LDA run on TaHf₂Se₂Te₄ in P3m1, trigonal finished: D(E) averaged from about 0.2 eV below to about 0.2 eV above E_F = 0.402 states/eV per atom
rVV10 run on MgCuZn2O4 in Pmm2 finished: calculated band gap = 0.23 eV
HSE06 run on TaCuZn2 in P4mm finished: D(E) averaged from about 0.2 eV below to about 0.2 eV above E_F = 0.319 states/eV per atom, mean Fermi speed = 7.856 10⁵ m/s
LDA run on GeSb₂Se₄ in R3̄m, rhombohedral, -0.75% axial strain in the [0001] direction finished: energy relative to the unstrained structure = 0.220 meV/atom, uniaxial tensile stress (negative in compression) = -0.394 GPa
r2SCAN+D3(BJ) run on Pt₂ZrS₆ in C2/m, monoclinic finished: D_calc = 6.061 g cm⁻³, average nearest-neighbor distance ⟨d_NN⟩ = 2.410 angstrom, lattice constant a = 11.73 angstrom, length of lattice vector b = 3.578 angstrom, unit-cell parameter c = 9.838 angstrom, lattice angle β of the conventional cell = 116.6 deg
HSE06 run on SrAsH in P2₁/m, monoclinic, under biaxial strain of +1.6% in the (010) plane finished: calculated smallest valence-to-conduction band gap at the same k-point = 1.406 eV, energy relative to the unstrained structure = 2.286 meV/atom, mean biaxial stress (tension positive) = 0.997 GPa
OFR2 run on KSbTe₂ in R3m, rhombohedral finished: electron effective mass = 0.16 m_e
PBEsol run on Pt₃Rh in P4/mmm, tetragonal (remark: doubtful) finished: D(E) averaged from about 0.2 eV below to about 0.2 eV above E_F = 1.831 states/eV per atom
LAK run on MgPd2In in Fm-3m, on the lattice of TiPd2In finished: calculated band gap = 0.00 eV
HSE06 run on Na2YBiSe4 in P2/m finished: lowest optical phonon frequency at Γ (imaginary shown as negative) = 51.64 cm⁻¹
r2SCAN run on Zn₄OTe₃ in P4̄3m, cubic finished: D(E) averaged from about 0.4 eV below to about 0.4 eV above E_F = 0.256 states/eV per atom
PBEsol run on In₂Pd₂Sc in P3̄m1, trigonal finished: lowest optical phonon frequency at Γ (imaginary shown as negative) = 98.82 cm⁻¹, phonon resistivity ρ_ph perpendicular to c at T = 300 K = 13.47 μΩ-cm, 300 K lattice-scattering resistivity along c = 6.473 μΩ-cm, λ_e-ph = 0.187, electronic mean free path at T = 300 K = 17.37 nm